First-principles data

* CdI2-type manganese(II) iodide: r2SCAN+U volume 36.1 Å³ per atom
* rhombohedral cesium hexafluorophosphate (CsPF₆) [R3̄]: r²SCAN volume 16.1 Å³ per atom
* trigonal BiFeTeO₆ [P3̄1c]: r2SCAN+U volume 13.1 Å³ per atom
* CuNiGa4S8 [P1]: r²SCAN volume 20.3 Å³ per atom
* cubic Th-Mg-Al compound ThMg₁₆Al₁₂ [I4̄3m]: r²SCAN volume 20.0 Å³ per atom
* hexagonal erbium hafnium boride (ErHf₂B₆) [P6/mmm]: PBE volume 10.5 Å³ per atom
* tetragonal MnSbO₄ [I4₁md]: r2SCAN+U volume 11.0 Å³ per atom
* CeNb3O9 [Ima2]: r2SCAN+U volume 14.0 Å³ per atom
* cubic lithium barium fluoride (LiBaF₃) [Pm3̄m]: r2SCAN0 volume 12.4 Å³ per atom
* monoclinic Sr₂MnPoO₆ [P2₁/c]: r2SCAN+U volume 13.3 Å³ per atom
* rhombohedral lutetium bismuth oxide (LuBi₃O₆) [R3]: r2SCAN+rVV10 volume 15.3 Å³ per atom
* Ni2FeTaO6 [R3]: r2SCAN+U volume 10.5 Å³ per atom
* tetragonal cerium ruthenium germanide (CeRuGe) [P4/nmm]: r²SCAN volume 21.1 Å³ per atom
* monoclinic rubidium lithium titanium sulfide (RbLi₃TiS₄) [P2]: r2SCANh volume 25.9 Å³ per atom
* Pt2AuB2 [P63/mmc], no spin: r²SCAN volume 13.1 Å³ per atom
* orthorhombic magnesium aluminum fluoride (MgAlF₅) [Immm]: r²SCAN volume 11.3 Å³ per atom